We ran optB88-vdW//rev-vdW-DF2 on MoOCl3 adsorbed on the Mo(110) surface precovered with 10.7 × 10^14 O atoms/cm² (cell cross-section 1.12 nm^2) (remark: the same calculation in rev-vdW-DF2 missed its lab check on clean surfaces; the layer rearranges into a higher form than its reference, and a lower one may exist; an adsorbed state may be short-lived; it may split as it lands; a ligand has nearly left the adsorbed molecule; the layer has a lower arrangement that the search missed) and found that its ΔE_ads (negative for stable adsorption) is -3.02 eV and its adsorption energy relative to that on the clean surface (positive = destabilized) is 2.26 eV.

When SiH2Cl2 adsorbed on OH-terminated amorphous Ta2O5 (4.7 OH nm⁻²) (molecularly adsorbed at 0.79 per nm²) is calculated with r2SCAN+rVV10 (remark: not checked against measurements; one small patch, and a learned potential made the glass; the surface is metastable, as it has a lower form; at best metastable, as a reacted form is lower in r2SCAN+rVV10), the binding energy to the surface (negative if bound) is -0.95 eV.

We ran optB88-vdW//rev-vdW-DF2 on H2 adsorbate on Al/Cu-terminated θ-phase CuAl2(101) (remark: the same calculation in rev-vdW-DF2 missed its lab check) and found that its ΔE_ads (negative for stable adsorption) is -0.06 eV.

When iPrOH adsorbed on a free monolayer of WS2 (coverage 0.72 per nm², intact) is calculated with HSE06-D3//r2SCAN+rVV10 (remark: not checked against measurements), the binding energy to the surface (negative if bound) is -0.43 eV.